{"compound": "LuInTa2O8", "space_group": "P2", "system": "-1.5% biaxial strain in the (001) plane", "method": "DFT-LDA", "m_e* [m₀]": 2.15}
{"compound": "wurtzite AlN", "space_group": "#186", "system": "-0.5% biaxial strain parallel to (101̄0)", "method": "PW91", "m_e* [m₀]": 0.30}
{"compound": "Ga₄AlP₅", "space_group": "#8", "method": "GGA-PBEsol", "remark": "doubtful", "m_e* [m₀]": 0.34}
{"compound": "CdZnHf₄O₁₀", "space_group": "#38", "method": "LAK", "m_e* [m₀]": 0.49}
{"compound": "WMoS₄", "space_group": "#12", "system": "P = 1.5 GPa", "method": "GFN1-xTB (tight binding)", "m_e* [m₀]": 1.02}
{"compound": "SnSi₆C₇", "space_group": "#160", "method": "GGA-PBE", "m_e* [m₀]": 0.45}
{"compound": "cubic perovskite LaAlO₃", "system": "-0.5% biaxial strain parallel to (001)", "method": "GGA-PBE", "m_e* [m₀]": 0.55}
{"compound": "La₂ScAlO₆", "space_group": "#123", "system": "P = 6 GPa", "method": "GGA-PBE", "m_e* [m₀]": 0.62}
{"compound": "2H-WSSe", "system": "+1% biaxial strain parallel to (0001)", "method": "optB88-vdW", "m_e* [m₀]": 0.58}
{"compound": "In₂GaAlP₄", "space_group": "#115", "system": "(001) biaxial strain, ε_∥ = +1%, ε_⊥ = 0", "method": "GLLB-SC", "m_e* [m₀]": 0.14}
{"compound": "ScGaGeSiO₇", "space_group": "#1", "method": "optB88-vdW", "m_e* [m₀]": 0.46}
{"compound": "SnWO5", "space_group": "I4mm", "system": "at 12 GPa", "method": "GGA-PBE", "remark": "doubtful", "m_e* [m₀]": 1.17}
{"compound": "AuAlTi₂O₆", "space_group": "#25", "system": "P = 5 GPa", "method": "GGA-PBE", "remark": "doubtful", "m_e* [m₀]": 1.44}
{"compound": "Na2PtO3", "space_group": "Fddd", "system": "-2% biaxial strain in the (001) plane", "method": "WC", "m_e* [m₀]": 1.78}
{"compound": "Ga2AlN3", "space_group": "Imm2", "system": "+2% uniaxial strain along [010], other dimensions held", "method": "GGA-PBEsol", "m_e* [m₀]": 0.20}
{"compound": "Sr₂TiSnO₆", "space_group": "#225", "system": "in the unit cell of Ba₂TiSnO₆", "method": "vdW-DF-C09", "m_e* [m₀]": 0.45}
{"compound": "GeSiO₄", "space_group": "#150", "system": "-1.6% biaxial strain parallel to (0001)", "method": "r²SCAN", "m_e* [m₀]": 0.56}
{"compound": "PbAl₂HfO₆", "space_group": "#123", "method": "r²SCAN", "m_e* [m₀]": 0.56}
{"compound": "CaSrTi2O6", "space_group": "Amm2", "system": "-2% biaxial strain in the (001) plane", "method": "GGA-PBEsol", "m_e* [m₀]": 0.61}
{"compound": "W4Se5Te3", "space_group": "P3m1", "system": "-1.5% uniaxial strain along [1-100], other dimensions held", "method": "RPBE", "remark": "doubtful", "m_e* [m₀]": 0.45}
{"compound": "hexagonal Na₃Sb", "space_group": "#194", "method": "GGA-PBEsol", "m_e* [m₀]": 0.07}
{"compound": "InAlO₃", "space_group": "#194", "system": "+1% biaxial strain parallel to (101̄0)", "method": "DFT-LDA", "m_e* [m₀]": 0.28}
{"compound": "Ba₃ZrSn₂O₉", "space_group": "#65", "method": "LDA+U", "m_e* [m₀]": 0.31}
{"compound": "Al2Ga6Te3Se3S2", "space_group": "Pm", "system": "at 1.5 GPa", "method": "GLLB-SC", "m_e* [m₀]": 0.54}